We ran DFT-PBEsol on the (10-10) surface of AuInO2 (space group R-3m) (3.8 Å film) and found that its average DOS within approximately ±0.2 eV of the Fermi level is 0.875 states/eV per atom.

We ran SevenNet-0 (machine-learned potential) on neutral antisite palladium on the platinum sublattice (PdPt) in PtPdNi₂ (space group Pmmm, orthorhombic) (32-site supercell, all Δμ = 0 relative to the elemental phases) and found that its defect formation enthalpy ΔHf is 0.34 eV.

When a neutral S vacancy (next to 3 Hf) in a sheet of Hf2SnS6 (27-atom cell) is calculated with WC, the vacuum work function is 5.28 eV.

We ran DFT (LDA) on GeSi3C3Sn (space group P3m1) and found that its average DOS within approximately ±0.4 eV of the Fermi level is 0.130 states/eV per atom.

When a neutral magnesium vacancy defect (VMg) in ringwoodite (Mg₂SiO₄) (56-site supercell, all Δμ = 0 relative to the elemental phases) is calculated with DFT-PBE, the defect formation enthalpy ΔHf is 7.85 eV.

When a two-dimensional crystal of Bi₃SbTe₆ (space group Cm, monoclinic) (2 layers thick) is calculated with MACE-MPA-0+D3(BJ) (machine-learned potential), the cleaving energy is 0.48 J/m^2.

We ran SCAN on a tungsten substitutional on titanium (WTi) in Hf₂ZrTiN₄ (space group P2/m, monoclinic) (1 out of 4) (remark: doubtful: it includes the strain energy of another functional's geometry) and found that its substitutional energy is 3.85 eV.

When Y₂GaAlN₄(010) surface (space group Cm, monoclinic) (film 5.2 angstroms in thickness) is calculated with HSE06@PBE, the calculated direct gap Eg,dir is 2.254 eV.

We ran DFT-PBE on NbWSi₄(010) surface (space group Cmmm, orthorhombic) (film 4.0 angstroms in thickness) and found that its average DOS within approximately ±0.2 eV of the Fermi level is 1.052 states/eV per atom.

When a two-dimensional crystal of WAsBr (biaxial strain ε∥ = +2%) is calculated with DFT-HSE06 (remark: doubtful), the valence band maximum below the vacuum level is 6.27 eV.

When a two-dimensional crystal of ordered Bi₂Te₀.₅S₂.₅ is calculated with PBE+rVV10L, the conduction band minimum below the vacuum level is 5.32 eV.

We ran DFT-PBEsol on Li₂ScInO₄(100) surface (space group I4̄m2, tetragonal) (film 8.5 angstroms in thickness) and found that its γ_surf is 0.86 J/m^2.

We ran DFT (LDA) on epsilon-FeSi-type NiSi(001) surface (film 8.9 angstroms in thickness) (remark: doubtful: it includes the strain energy of another functional's geometry) and found that its γ_surf is 1.18 J/m^2.

When NaGeNO(100) surface (space group Pca2₁, orthorhombic) (film 14.0 angstroms in thickness) is calculated with DFT-PBE, the valence band maximum below the vacuum level is 5.54 eV.

When Hf₂SiGeO₈ (space group Immm, orthorhombic) is calculated with DFT-PBE, the transverse acoustic velocity vT in polycrystalline form is 3.880 km s⁻¹ and the Debye temperature (elastic) is 582.5 K.

When Al₄BiAs₂Sb(112̄0) surface (space group R3m, rhombohedral) (film 8.5 angstroms in thickness) is calculated with PBE+D3 (remark: doubtful: it includes the strain energy of another functional's geometry), the γ_surf is 0.67 J/m^2.

When ordered In₀.₅Al₀.₅N(112̄0) surface (space group P3m1, trigonal) (film 9.9 angstroms in thickness) is calculated with PBE+D3, the valence band maximum below the vacuum level is 5.32 eV.

When chalcopyrite LiInTe₂ (space group I4̄2d, tetragonal) is calculated with DFT-r2SCAN, the calculated widest band gap in the vicinity of the Fermi level is 1.918 eV and the calculated energy gap between occupied and unoccupied states is 1.918 eV. In the lab, LiInTe2 (I-42d) shows a band gap of 1.5 eV (tetragonal, direct).

We ran PET-OMat-S (machine-learned potential) on CdHgZn₃S₅ (space group R3m, rhombohedral) (remark: without LO-TO splitting) and found that its highest Γ-point phonon frequency is 321 cm-1.

When CdSn₅S₆ (space group Pm, monoclinic) is calculated with rVV10, the a is 6.018 Å, the lattice parameter b is 4.090 Å and the c is 12.36 Å.

When a phosphorus substitutional on germanium (PGe) (site 2 of 3) in Si₂CGe (space group P3m1, trigonal) (1 out of 9) is calculated with DFT-PBEsol, the a is 3.412 Å, the c is 17.74 Å, the average nearest-neighbor distance at the 4-coordinate dopant site is 2.239 Å and the relative change in volume per atom is 0.073 %.

We ran DFT-PBEsol on a neutral Li interstitial in BiInH6 (space group P4/mmm) (32-atom cell) and found that its largest displacement of a host atom is 0.815 Å.

When the (101) surface of θ-Al2Cu (space group I4/mcm) (9.4 Å film) is calculated with DFT-PBEsol, the average distance from each atom to its closest neighbor is 2.489 Å, the z_max − z_min of the slab's atomic positions is 8.067 Å and the closest atom–atom distance is 2.422 Å.

We ran WC on a two-dimensional crystal of W₂MoTeS₃Se₂ (remark: doubtful: it includes the strain energy of another functional's geometry) and found that its ΔHf is -0.69 eV atom⁻¹.

We ran DFT-PBEsol on FeAlF₅(100) surface (space group Immm, orthorhombic) (film 3.6 angstroms in thickness) and found that its average distance from each atom to its closest neighbor is 1.789 Å, its z_max − z_min of the slab's atomic positions is 2.332 Å and its closest atom–atom distance is 1.680 Å.

When a two-dimensional crystal of alpha-GeS (3 layers thick) is calculated with rev-vdW-DF2, the average distance from each atom to its closest neighbor is 2.440 Å, the geometric thickness (center to center of the outermost atoms) is 13.12 Å and the mean layer spacing is 5.252 Å.

When the (101) surface of L10 NiCu (space group P4/mmm) (6.0 Å film) is calculated with MEAM (force field), the γ_surf is 1.33 J/m^2.

We ran DFT-PBEsol on C₄Si (space group R3̄m, rhombohedral) and found that its average volume per atom is 7.5 Å3/atom.

We ran DFT-PBEsol on the (100) surface of SiGe (space group Iba2) (10.2 Å film, hydrogen-capped) (remark: doubtful: the gap is so narrow that the bands may be crossed or inverted) and found that its calculated direct gap Eg,dir is 0.091 eV.

We ran DFT-HSE06 on Ge₂BiSb₃Te₂Se₆ (space group Cm, monoclinic) (remark: doubtful: it includes the strain energy of another functional's geometry) and found that its Ge₂BiSb₃Te₈–Ge₂BiSb₃Se₈ mixing energy (Cm endmembers as reference) is 20.90 meV per atom.

When FeSi-type ZrSb(001) surface (film 11.2 angstroms in thickness) is calculated with DFT-PBEsol, the γ_surf is 1.30 J/m^2.

We ran DFT-PBEsol on Rb₂Pb₂Sn₂O₇ (space group P3̄, trigonal) and found that its average volume per atom is 21.4 Å3/atom.